## bare rutile SnO2(110), ligand transfer O* + PF5 → O-PF4* + F*, which hands F to a top Sn atom (originally bonded to 5 O), 1.29 nm² cell
r²SCAN+rVV10 results
remark: sensitive to the slab's thickness
zero-point energy contribution to the adsorption energy prior to reaction: 0.04 eV
zero-point vibrational energy correction to the reaction energy, separated reactants to product: 0.03 eV

## O penetration into Ru(10-11), 10.6 oxygen adatoms per square nanometer (7 per cell), all left on the surface but the most weakly bound, which moves from its best buried site no deeper than 2.15 Å to its best site 2.15 to 4.3 Å deep
r²SCAN+rVV10 + harmonic transition-state theory on rescaled rev-vdW-DF2 geometries and vibrations results
remark: not checked against measurements; a host atom moved far off its site
decimal logarithm of the rate constant k in reciprocal seconds at 200 °C: -10.6
decimal logarithm of the rate constant k in reciprocal seconds at 300 °C: -6.5
decimal logarithm of the rate constant k in reciprocal seconds at 400 °C: -3.7

## theta-Al<sub>2</sub>O<sub>3</sub>, N<sub>O</sub>-N<sub>O</sub> associate, charge +1, spin 1/2, on the O site with 3 Al at a mean 1.79 Å and the O site with 3 Al at a mean 1.79 Å, about C2h symmetry, nucleus: Al with 5 O at 1.85 to 2.00 Å and 1 N at 2.04 Å, 2.04 Å from the atom with the most spin, mean of 2 alike
r²SCAN on HSE06 geometries results
remark: this charge is never the stable one; the isotropic part lacks core polarization
isotropic ²⁷Al HFCC: -13.1 MHz
²⁷Al dipolar hyperfine coupling b (A<sub>∥</sub> = a<sub>iso</sub> + 2b): 0.41 MHz

## diamond (C), C<sub>i</sub>-C<sub>i</sub> associate, charge 0, C1 symmetry, further mode above the host's phonon bands: the 8th highest of 8 calculated, largest on a C with 4 C as neighbours
r2SCAN results
remark: the defect has a further local mode, which wasn't calculated
ω<sub>harm</sub>: 1377 cm⁻¹

## gas-phase dissociation VCp(OH) → VCp + OH
B2GP-PLYP-D3(BJ)//ωB97X-D3(BJ) results
remark: not checked against measurements
bond cleavage energy at 0 K: 5.44 eV

## 4-atom Mg cluster on bare C54-TiSi<sub>2</sub>(001), not reacted with the substrate
PBEsol results
remark: the same calculation in r2SCAN+rVV10 missed its lab check; rests on an intact structure that is metastable against reacting with the surface; the thin slab distorts; the surface is metastable, as it has a lower form
heaped or upright form energy, taken relative to the flat-lying form: 1.01 eV

## gas-phase oxidative addition RhCp + H2S → RhHCp(SH)
PW6B95-D3(BJ)//ωB97X-D3(BJ) results
remark: the same calculation in ωB97M-V missed its lab check on activation energies; part of the path wasn't followed, so the barrier may be higher
transition-state enthalpy at 298 K relative to the separated reactants, triplet path: -90.1 kJ/mol

## clean Cu(100), ordered monolayer of the phosphonic acid C11H23O3P (R-PO(OH)2 → RPO3H* + ½ H2, R = undec-10-enyl)
optB88-vdW on rev-vdW-DF2 geometries results
remark: not checked against measurements; a small difference, which magnifies errors
ΔE<sub>rxn</sub> per additional molecule for a coverage change from 3.94 to 4.51 nm⁻² (exothermic if negative): -3.7 eV

## amorphous phase of In-Ga-Zn-O with 5:1:6 cation stoichiometry, In atom (bonded to 6 O; 2.91 Å from the defect) at interstitial H (charge -1; as a hydroxyl; nearest metals Zn at 2.6 Å, In at 2.7 Å, Ga at 2.8 Å, In at 2.9 Å and In at 2.9 Å)
LAK on r²SCAN geometries results
remark: such values missed their lab check, which had only other elements; a learned potential made the glass; it may ionize in a larger cell; metals trap two of the electrons, and in HSE06 such forms are almost never as stable as charge +1
nuclear quadrupole interaction constant C_Q(¹¹⁵In): 194 MHz

## β-Ga<sub>2</sub>O<sub>3</sub> (space group C2/m), Bi<sub>Ga</sub>, Ga site, CN = 6 (O), d<sub>avg</sub> = 2.00 Å, M = 0 μB (q = +2), 1 μB (q = +1)
DD-r²SCAN results
remark: from an extrapolated curve; such barriers missed their lab check, and real ones can be far lower
classical activation energy for electron capture at charge +2, from the CC diagram: 0.48 eV

## the gas-phase dissociative ionization e⁻ + Y(NEtMe)2(OH) → Y(NEtMe)2⁺ (rearranged) + OH + 2 e⁻
B2GP-PLYP-D3(BJ)//ωB97X-D3(BJ) results
remark: not checked against measurements
thermochemical threshold at 0 K: 10.21 eV

## MgO (space group Fm-3m), Li<sub>Mg</sub>-Li<sub>Mg</sub> associate, charge 0, spin 1, about D2h symmetry, nucleus: Mg with 6 O at 2.07 to 2.12 Å, 2.12 Å from the atom with the most spin, mean of 4 alike
PBEsol on HSE06 geometries results
remark: HSE06, which gave the structure, may spread the hole too far; not a gapped ground state in this method; the isotropic part lacks core polarization
²⁵Mg Fermi contact term a<sub>iso</sub>: 1.13 MHz
axial component b of the ²⁵Mg hyperfine tensor (A<sub>∥</sub> = A<sub>iso</sub> + 2b): -0.05 MHz

## MoO<sub>2</sub>Cl<sub>2</sub> on F-terminated Si(111), all top-layer Si dangling bonds capped by F, molecular adsorbate, areal density 0.87 nm⁻²
r²SCAN+rVV10 results
remark: an idealized termination
d<sub>min</sub>(Mo_ads···F_surf), nonbonded: 2.94 Å
largest change in molybdenum-oxygen bond length on adsorption: 0.031 Å
largest change in molybdenum-chlorine bond length on adsorption: -0.015 Å

## polar orthorhombic (Pca21) HfO<sub>2</sub> with Gd on 12.5% of the cation sites and compensating vacancies on 3.12% of the O sites, +2% biaxial strain relative to the polar phase's (001) plane, lowest-energy orientation for this phase, one Hf<sub>28</sub>Gd<sub>4</sub>O<sub>62</sub> SQS cell
r²SCAN+rVV10 results
Q<sub>Bader</sub>(Gd), mean: 2.21 e
Q<sub>Bader</sub>(Hf), mean: 2.72 e
Q<sub>Bader</sub>(O), mean: -1.37 e

## wurtzite ZnO, Cr<sub>Zn</sub>, total magnetic moment 2 μB for q = +2 and 3 μB for q = +1
HSE06 results
remark: such values missed their lab check
E<sub>rel</sub> (q = +2, from the q = +1 geometry): 1.24 eV
Huang–Rhys factor in charge state +2, starting from the geometry of charge state +1: 26
1D effective phonon energy ħΩ, charge +2, +2/+1 CCD: 44 meV
1D effective phonon energy ħΩ, charge +1, +2/+1 CCD: 42 meV

## Mg→Al substitution (Mg in place of Al) at the Σ3 (112)[1-10] symmetric tilt GB in CsCl-structure RhAl, Al substitutional site, 1.3 Å off the boundary plane, 1 solute/0.87 nm²
r2SCAN results
remark: not checked against measurements
impurity segregation energy with respect to a substitutional lattice site in bulk RhAl (negative if bound): 0.13 eV

## clean InAs(110), reaction N (adatom) + As (top layer) → N (top layer) + As (adatom) (incorporation of an adatom), 1.57 nm² cell
r²SCAN+rVV10 results
remark: not checked against measurements; includes a rearrangement of the surface
energy of incorporation, negative when favorable: -0.17 eV

## glassy In<sub>2</sub>O<sub>3</sub>, 15 O atoms (those within 4 Å of the defect) at an O vacancy holding one H (charge +1; as H on metal; the missing O was bonded to 4 In; nearest metals In at 2.3 Å, In at 2.4 Å, In at 2.5 Å, In at 2.5 Å and In at 3.0 Å)
r2SCAN results
remark: not checked against measurements; a learned potential made the glass; without the cell's charged background, about 0.2 eV higher per unit of positive charge
mean initial-state ΔE<sub>B</sub>(O 1s) relative to the same atoms with no defect: 0.09 eV

## a C vacancy near the interface of SiO2 on 4H-SiC(1-100), 3.8 Å into the 4H-SiC from interface 2, at a site bonded to 4 Si, Fermi level at the VBM of 4H-SiC, against graphite
r2SCAN results
remark: one site in one model; not checked against measurements
E<sub>f</sub> (q = +2): 2.44 eV
E<sub>f</sub> (q = +1): 3.42 eV
E<sub>f</sub> (q = 0): 4.66 eV
E<sub>f</sub> (q = -1): 6.91 eV
E<sub>f</sub> (q = -2): 9.22 eV

## hydroxylated anatase TiO2(001), with 4.7 terminal OH per nm², surface Ti atom (bonded to 5 O, and to O of the adsorbate; 1.6 Å below the adsorbate-free surface's top heavy atom; one of 2 alike) beside intact adsorbed Si(nPr)(OMe)3, coverage 0.78 per nm²
HSE06 ΔSCF on r²SCAN+rVV10 geometries results
remark: its lab check passed, but had no case like this; the real surface's full reconstruction is left out; its calibration, in a metal, may not carry over; less sure, as electrons probably drifted into a level that the hole pulls down; less sure for a transition metal in a compound
BE(Ti 2p3/2) relative to E<sub>vac</sub> of the surface prior to adsorption (single-line experimental calibration): 463.74 eV

## InGaZnO<sub>4</sub> (space group P2/m), N<sub>O</sub>-V<sub>In</sub> associate, Ga and Zn ordered in rows, charge -1, spin 1/2, on the In site with 6 O at a mean 2.19 Å and the O site with 1 Ga and 3 In at a mean 2.15 Å, about C1 symmetry, nucleus: N with 1 O at 1.35 Å, 1 Ga at 2.00 Å and 1 In at 2.23 Å, part of the defect and with the most spin
HSE06 results
remark: this charge is never the stable one; the sign means little, as η is near 1
¹⁴N nuclear quadrupole coupling constant: -4.71 MHz
asymmetry of the EFG tensor: 0.90

## a 2-atom Bi cluster on bare InP(110), unreacted with the surface
PBEsol results
remark: the same calculation in r2SCAN+rVV10 missed its lab check
heaped or upright form energy, taken relative to the flat-lying form: 1.16 eV

## wurtzite GaN (space group P6<sub>3</sub>mc), Cd<sub>Ga</sub>-Mg<sub>Ga</sub> associate, charge 0, spin 1, about Cs symmetry, nucleus: N with 3 Ga at 1.95 to 1.96 Å and 1 Cd at 2.21 Å, 3.61 Å from the atom with the most spin
DD-PBE0 on HSE06 geometries results
isotropic part of the nitrogen-14 hyperfine tensor: 6.33 MHz
axial part b of the ¹⁴N hyperfine interaction (A∥ = a<sub>iso</sub> + 2b): 9.45 MHz
¹⁴N nuclear quadrupole coupling constant: 2.53 MHz
integrated spin magnetization in the atom's Voronoi volume: 0.403 electrons

## polar orthorhombic (Pca21) Hf<sub>0.25</sub>Zr<sub>0.75</sub>O<sub>2</sub> with La on 12.5% of the cation sites and compensating vacancies on 3.12% of the O sites, stress-free, one Zr<sub>21</sub>Hf<sub>7</sub>La<sub>4</sub>O<sub>62</sub> SQS, monodomain, 1 = long axis, 3 = polarization direction with fluorite as the nonpolar reference
PBEsol results
remark: not checked against measurements; the polar phase is strongly distorted
piezoelectric tensor component e<sub>33</sub>: -0.36 C m⁻²
piezoelectric tensor component e<sub>31</sub>: -0.09 C m⁻²
piezoelectric tensor component e<sub>32</sub>: -0.63 C m⁻²
piezoelectric tensor component e<sub>15</sub>: 0.14 C m⁻²
piezoelectric tensor component e<sub>24</sub>: 0.72 C m⁻²

## InAlP2 (space group P-4m2), La on Al's site
r2SCAN results
Bader charge on La for defect charge state q = 0: 1.71 e

## As vacancy near the heterointerface of In<sub>0.5</sub>Ga<sub>0.5</sub>As grown pseudomorphically on InP(001), 3.7 Å into the In0.5Ga0.5As from interface 1, at a site bonded to 2 Ga + 2 In, Fermi level at the VBM of In0.5Ga0.5As, against grey As
r2SCAN results
remark: one site in one model; not converged with the cell's size; not checked against measurements
E<sub>f</sub> (q = -1): 3.29 eV

## amorphous gallium zinc oxide with an atomic Ga:Zn ratio of 1:5, Zn atom (with a share of the trapped electrons; neighbours O at 1.95, 2.10 and 2.12 Å; nearest metal Zn at 2.51 Å; 2.79 Å from the defect) at interstitial H (charge -1; as a hydroxyl; nearest metals Zn at 2.4 Å, Zn at 2.4 Å, Zn at 2.5 Å, Ga at 2.6 Å and Zn at 2.8 Å)
LAK on r²SCAN geometries results
remark: such values missed their lab check; a learned potential made the glass; metals trap two of the electrons, and in HSE06 such forms are almost never as stable as charge +1
nuclear quadrupole coupling constant C_Q of ⁶⁷Zn: 19.3 MHz
asymmetry η<sub>Q</sub> of the quadrupole coupling tensor: 0.44

## clean Ge(100)-p(2×2) with buckled dimers, C atom (bonded to H, 2 C and Ru; C-C 1.42 to 1.44 Å, C-Ru 2.20 Å; one of 4 alike) of intact adsorbed Ru(EtCp)2, surface coverage 0.78 nm⁻²
r²SCAN on r²SCAN+rVV10 geometries results
remark: partly dissociated, with a bond stretched by over 18%
ground-state Bader charge of C: -0.15 e
atoms-in-molecules (AIM) charge on C with the core vacancy present and its charge counted: -1.21 e
core-hole-induced increase in the adsorbate's Bader electron count (overestimates CT): 0.49
max–min spread in initial-state C 1s chemical shifts among like atoms: 0.24 eV

## H<sub>3</sub>PO<sub>4</sub>-induced splitting of MoO<sub>2</sub>(OH)-OMoO<sub>2</sub>OH (MoO<sub>3</sub> model cluster) at its Mo–O bond under aqueous conditions, 2 additional explicit water molecules, 1 M etchant, pathway in which the metal first binds the incoming group
r²SCAN-D4/SMD//B3LYP-D4 results
remark: this method missed its lab check; the change with temperature is unreliable; a lower path may exist; the metal has fewer neighbors than in many solids, so may react far more easily than its film; the metal may hold too few waters; ωB97M-V's barriers on metals are below measured ones; forms with a further bridge, which can be much lower, were left out
log10(k<sub>Eyring</sub>/s⁻¹) per bond at 80 °C with 1 mol/L etchant: 8.5
log10(k<sub>Eyring</sub>/s⁻¹) per bond at 160 °C with 1 mol/L etchant: 7.7

## amorphous In-Ga oxide (In:Ga = 1:2), O atom (bonded to 3 In and 1 Ga at 2.09 to 2.40 Å), defect-free, quenched sample 7
HSE06 on r²SCAN geometries results
remark: such values missed their lab check; a learned potential made the glass
nuclear quadrupole coupling constant C_Q of ¹⁷O: 3.85 MHz

## a Ga dangling bond (backed by three N) near the interface of SiO2 on the polar faces of Al0.25Ga0.75N, 0.6 Å into the Al0.25Ga0.75N from interface 1, the metal face, (0001), of Al0.25Ga0.75N against SiO2, total charge 0, reaction: among the atoms of Ga-H + H2O, a step that breaks Ga-H, Ga-O and O-H and forms Al-O, Ga-O and H-H
r2SCAN results
remark: one path at one site in one model; may include a change elsewhere in the stack; not checked against measurements
ΔE = E<sub>final</sub> − E<sub>initial</sub>: 0.94 eV

## amorphous phase of In-Ga-Zn-O with 1:1:2 cation stoichiometry, Ga atom (bonded to 4 O; 3.70 Å from the defect) at an O vacancy (charge +2; the missing O was bonded to 2 In and 1 Ga; nearest metals In at 2.3 Å, In at 2.3 Å, Ga at 3.2 Å, Ga at 3.3 Å and Ga at 3.3 Å)
HSE06 on r²SCAN geometries results
remark: such values missed their lab check; a learned potential made the glass; includes a lasting rearrangement of the glass
⁷¹Ga quadrupolar coupling constant C_Q: 8.8 MHz